Simulation summary

## Cu<sub>2</sub>BiS<sub>3</sub> (P2<sub>1</sub>/c), [100] axis strained uniaxially by -0.75%
GGA-PBEsol results
energy relative to the unstrained cell: 0.174 meV/atom
uniaxial stress, positive in tension: -0.285 GPa

## WMoS<sub>2</sub>Se<sub>2</sub> (P-6m2), (0001) in-plane biaxial strain of +1%, no out-of-plane cell relaxation
PBE+D3(BJ) results
energy relative to the unstrained cell: 2.789 meV/atom
mean in-plane stress, positive in tension: 2.539 GPa

## HfTiO<sub>4</sub> (Pmn2<sub>1</sub>), biaxial ε<sub>∥</sub> = -2.4%, (010) plane
MACE-MPA-0 (machine-learned potential) results
energy relative to the unstrained cell: 11.86 meV/atom
mean in-plane stress, positive in tension: -4.155 GPa

## Cs<sub>2</sub>HgS<sub>2</sub> (Pbam), biaxial ε<sub>∥</sub> = -2.4%, (010) plane
MACE-MPA-0 (machine-learned potential) results
energy relative to the unstrained cell: 2.909 meV/atom
mean in-plane stress, positive in tension: -0.495 GPa

## Ge<sub>2</sub>SiN<sub>4</sub> (I-42d), (100) in-plane biaxial strain of -2.25%, no out-of-plane cell relaxation
r²SCAN results
remark: doubtful
energy relative to the unstrained cell: 18.10 meV/atom

## MgLiSn (F-43m), +3% uniaxial strain along [111], other dimensions held
PET-OMAD-S (machine-learned potential) results
energy relative to the unstrained cell: 2.859 meV/atom
uniaxial stress, positive in tension: 1.345 GPa

## BiSbS<sub>2</sub>I<sub>2</sub> (Pmn2<sub>1</sub>), [100] axis strained uniaxially by +1.5%
PBE+D3(BJ) results
energy relative to the unstrained cell: 0.956 meV/atom
uniaxial stress, positive in tension: 0.693 GPa

## ZrS<sub>2</sub> (P2<sub>1</sub>/c), (001) in-plane biaxial strain of +2.4%, no out-of-plane cell relaxation
MACE-MPA-0+D3(BJ) (machine-learned potential) results
energy relative to the unstrained cell: 14.57 meV/atom
mean in-plane stress, positive in tension: 4.708 GPa

## Ga<sub>3</sub>AlAs<sub>4</sub> (Amm2), [001] axis strained uniaxially by -4.5%
GFN1-xTB (tight binding) results
energy relative to the unstrained cell: 7.378 meV/atom
uniaxial stress, positive in tension: -2.098 GPa

## Co3Pd2Ni2 (R3m), -1.6% biaxial strain in the (0001) plane
EAM (force field) results
energy relative to the unstrained cell: 6.246 meV/atom
mean in-plane stress, positive in tension: -5.277 GPa

## trigonal Te (P3121), +3% biaxial strain in the (0001) plane
PBEsol+D3 results
energy relative to the unstrained cell: 8.349 meV/atom
mean in-plane stress, positive in tension: 1.344 GPa

## Ge<sub>3</sub>Si<sub>5</sub>C<sub>4</sub> (Pm), (100) in-plane biaxial strain of +2.4%, no out-of-plane cell relaxation
GGA-PBE results
remark: doubtful
energy relative to the unstrained cell: 11.09 meV/atom